Computed values

crystal	system	theory	newly formed N-Ti bond length in the product [Å]
F-terminated TiN(111) (a full F monolayer on the sites of the next N layer)	reaction F* + aniline → NHPh* + HF, 0.93 nm² cell	r2SCAN+rVV10	2.19